compound; symmetry; functional; bulk modulus [GPa]
Cu1 Sb1 Sr1; P6_3/mmc, No. 194; r²SCAN; 53
BaLuYSn2Se; Pmmn; LDA; 65
Co1 Sn1 Zr1; P-62m, No. 189; r²SCAN; 140
Co1 Mn1 O10 Si2 Sr2; P-1, No. 2; r²SCAN; 121
Er4 N4 W1; P4/nmm, No. 129; r²SCAN; 195
UTaO5; C2/c; r2SCAN+U; 199
Cu1 Pd2 Ta1; Pmmn, No. 59; r²SCAN; 216
Ca2 O5 Sc2; Cmcm, No. 63; r2SCAN+rVV10; 151
Cu2 O13 W4; P-1, No. 2; r²SCAN; 45
Os1 S1 Si1; P2_1/c, No. 14; r2SCAN+rVV10; 188
Au1 Ta2 W1; P4/nmm, No. 129; GGA-PBEsol; 237
tetragonal BaNi2As2; I4/mmm; r²SCAN; 70